First-principles data

Task: estimate the r2SCAN+rVV10 result for a film of Pb (001) on BAs (110).
Answer: interface spacing 2.22 Å

Task: estimate the r2SCAN+rVV10 result for a film of Sb (0001) on MgSiN2 (010).
Answer: interface spacing 2.55 Å

Task: estimate the r2SCAN+rVV10 result for CuPd(110) on Sc2O3(110) (bixbyite structure).
Answer: interface spacing 2.04 Å

Q: What does r2SCAN+rVV10 give for a film of Ir (111) on Sr-terminated SrSnO3 (010)?
A: The interface spacing is 2.47 Å.

Q: What does r2SCAN+rVV10 give for a film of Cu3Au (111) on MgO (001)?
A: The interface spacing is 2.70 Å.

Q: What does r2SCAN+rVV10 give for Ir(111) on ZnGa2O4(001) (spinel structure)?
A: The interface spacing is 1.90 Å.

Q: What does r2SCAN+rVV10 give for a film of NiAl (110) on α-silicon nitride-type Si3N4 (10−10)?
A: The interface spacing is 1.94 Å.

Task: estimate the r2SCAN+rVV10 result for RuAl(110) on MoO3(100) (molybdite structure).
Answer: interface spacing 1.37 Å

Task: estimate the r2SCAN+rVV10 result for Co(0001) on Mo2C(110) (ζ-Fe2N structure).
Answer: interface spacing 1.69 Å

Task: estimate the r2SCAN+rVV10 result for a film of In (101) on Pt2Si (101).
Answer: interface spacing 1.92 Å

Q: What does r2SCAN+rVV10 give for Ta(110) on Si-ended W5Si3(110) (W5Si3 structure)?
A: The interface spacing is 1.77 Å.

Q: What does r2SCAN+rVV10 give for a film of CuZn (110) on Sr-terminated SrZrO3 (101)?
A: The interface spacing is 2.56 Å.

Task: estimate the r2SCAN+rVV10 result for a film of Li (110) on α-silicon nitride-type Si3N4 (0001).
Answer: interface spacing 1.08 Å

Q: What does r2SCAN+rVV10 give for a film of In (101) on ZnF2 (100)?
A: The interface spacing is 2.57 Å.

Q: What does r2SCAN+rVV10 give for Mo(110) on TiC(110) (rock salt structure)?
A: The interface spacing is 1.49 Å.

Task: estimate the r2SCAN+rVV10 result for a film of Co (0001) on MgF2 (110).
Answer: interface spacing 2.12 Å